Q: What does r2SCAN+rVV10 give for a-Ge27Si24Te23Se26 (remark: a learned potential made the glass)?
A: The constant-volume specific heat (harmonic approximation, 100 K) is 0.204 J g⁻¹ K⁻¹, the constant-volume specific heat (harmonic approximation, 150 K) is 0.249 J g⁻¹ K⁻¹, the constant-volume specific heat (harmonic approximation, 200 K) is 0.275 J g⁻¹ K⁻¹, the constant-volume specific heat (harmonic approximation, 250 K) is 0.291 J g⁻¹ K⁻¹, the constant-volume specific heat (harmonic approximation, 300 K) is 0.300 J g⁻¹ K⁻¹ and the constant-volume specific heat (harmonic approximation, 400 K) is 0.311 J g⁻¹ K⁻¹.

Task: estimate the DFT-r2SCAN result for Fe63Co13Hf10B14 metallic glass (remark: a learned potential made the glass).
Answer: constant-volume specific heat (harmonic approximation, 100 K) 0.199 J g⁻¹ K⁻¹, constant-volume specific heat (harmonic approximation, 150 K) 0.271 J g⁻¹ K⁻¹, constant-volume specific heat (harmonic approximation, 200 K) 0.312 J g⁻¹ K⁻¹, constant-volume specific heat (harmonic approximation, 250 K) 0.337 J g⁻¹ K⁻¹, constant-volume specific heat (harmonic approximation, 300 K) 0.353 J g⁻¹ K⁻¹ and constant-volume specific heat (harmonic approximation, 400 K) 0.370 J g⁻¹ K⁻¹

Q: What does r2SCAN+rVV10 give for amorphous 58.8Ta2O5·16.7Ga2O3·24.6BaO (remark: a learned potential made the glass)?
A: The constant-volume specific heat (harmonic approximation, 100 K) is 0.141 J g⁻¹ K⁻¹, the constant-volume specific heat (harmonic approximation, 150 K) is 0.201 J g⁻¹ K⁻¹, the constant-volume specific heat (harmonic approximation, 200 K) is 0.247 J g⁻¹ K⁻¹, the constant-volume specific heat (harmonic approximation, 250 K) is 0.282 J g⁻¹ K⁻¹, the constant-volume specific heat (harmonic approximation, 300 K) is 0.309 J g⁻¹ K⁻¹ and the constant-volume specific heat (harmonic approximation, 400 K) is 0.344 J g⁻¹ K⁻¹.

Q: What does r2SCAN+rVV10 give for amorphous 42.1ZrO2·40.9HfO2·17La2O3 (remark: a learned potential made the glass)?
A: The constant-volume specific heat (harmonic approximation, 100 K) is 0.149 J g⁻¹ K⁻¹, the constant-volume specific heat (harmonic approximation, 150 K) is 0.220 J g⁻¹ K⁻¹, the constant-volume specific heat (harmonic approximation, 200 K) is 0.273 J g⁻¹ K⁻¹, the constant-volume specific heat (harmonic approximation, 250 K) is 0.311 J g⁻¹ K⁻¹, the constant-volume specific heat (harmonic approximation, 300 K) is 0.338 J g⁻¹ K⁻¹ and the constant-volume specific heat (harmonic approximation, 400 K) is 0.372 J g⁻¹ K⁻¹.